Simulation summary

As measured, La2W2O9 (P-1) has a formation enthalpy of -3707 kJ/mol. At the GAM level, La2W2O9 (P-1) (remark: doubtful: it includes the strain energy of another functional's geometry) shows an E_form of -2.4 eV atom⁻¹. At the r2SCAN level, hexagonal MoZnN2 (P6_3/mmc) shows an E_form of -0.4 eV atom⁻¹. According to PBEsol, BeP2 (C2/c) has an E_form of -0.3 eV atom⁻¹. At the PBEsol level, Ba3HfZrO7 (Cmcm) shows an E_form of -3.4 eV atom⁻¹. According to PBEsol, SrCaMg4Ag2 (Pmm2) has an E_form of -0.2 eV atom⁻¹. At the SOGGA level, tetragonal Y4Mg5Ca (P4/mmm) (remark: doubtful: it includes the strain energy of another functional's geometry) shows an E_form of -0.1 eV atom⁻¹. At the r²SCAN+D3(BJ) level, a sheet of monoclinic B7N4P3 (Cm) (layer number N = 1) shows an E_form of -0.4 eV atom⁻¹. According to HSE06, Ag3CuAl2 (P4mm) (remark: doubtful: it includes the strain energy of another functional's geometry) has an E_form of -0.1 eV atom⁻¹. According to vdW-DF3-opt2, monoclinic GaBi3S3Te2Se (Pm) (remark: doubtful: it includes the strain energy of another functional's geometry) has an E_form of -0.4 eV atom⁻¹. According to r²SCAN+D3(BJ), SrCaAg (C2/m) has an E_form of -0.2 eV atom⁻¹. According to MACE-MPA-0 (machine-learned potential), orthorhombic TaCs2Br2Cl2I2 (Fmmm) has an E_form of -1.5 eV atom⁻¹. At the r2SCAN level, monoclinic AlGaB2P4 (Cm) shows an E_form of -0.4 eV atom⁻¹.